Pt2ZnIn [I4/mmm, No. 139] | DFT (r2SCAN) | Pt 5d PDOS at E_F (states/eV/Pt atom): 0.17 | Zn 3d PDOS at E_F (states/eV/Zn atom): 0.006 | In 5s PDOS at E_F (states/eV/In atom): 0.050 | In 5p PDOS at E_F (states/eV/In atom): 0.29
SrP5 [P2_1, No. 4] | DFT (r2SCAN) | E_above_hull: 55 meV per atom | atomization energy per atom: 3.61 eV/atom | crystal density: 2.89 g/cm³
Y2IrPtGa4 [Amm2], 193Ir Mössbauer spectrum | DFT (r2SCAN) | δ_IS (Ir, rel. to Ir metal): 0.30 mm/s
CaSn(BO3)2 [R-3] | DFT (r2SCAN) | shear modulus: 64.2 GPa | elastic modulus: 165 GPa | Poisson's ratio ν: 0.29 | crystal density: 4.17 g/cm³ | K: 122 GPa | universal anisotropy index A^U: 1.2 [experimental value: density = 4.22 g/cm³ (nordenskiöldine, dolomite type, calculated from X-ray cell)]
NaLa2PaO6 [R3, No. 146] | hybrid DFT (HSE06) | calculated lowest direct bandgap: 5.42 eV | calculated band gap in the presence of spin-orbit coupling: 5.16 eV | calculated smallest direct gap including spin–orbit coupling (SOC): 5.19 eV
Ca10Al6Ge9 [R-3m] | DFT (r2SCAN) | atomic volume: 23.4 Å3/atom
In4GeS4 [Pa-3, No. 205] | r2SCAN with spin–orbit coupling | r2SCAN band gap with spin-orbit coupling: 1.58 eV
CaCrNb2N4 [Cmcm, No. 63] | DFT (r2SCAN) | density of states at the Fermi energy: 0.28 per eV per atom
Ca2ZnGa [P4/mmm, No. 123] | DFT (r2SCAN) | perceptual lightness L*: 80 | CIE a*: 5 | CIE b*: 0.00 | C*_ab: 5
TbCu4In [F-43m] | DFT (r2SCAN) | closest Cu–Cu contact distance: 2.53 angstrom | d_NN(Cu–In): 2.98 angstrom | d_NN(Tb–Cu): 2.98 angstrom
TiTaB [Cmcm, No. 63] | DFT (r2SCAN) | atomic volume: 13.3 Å3/atom
CsSrTaS4 [P21/m] | r2SCAN+rVV10 shifted to the HSE06 gap | n (λ = 589 nm, E nearly ⊥ ab): 2.18 | index of refraction along b at a wavelength of 589 nm: 2.21 | refractive index n at 3° from [100] (λ = 589 nm): 2.24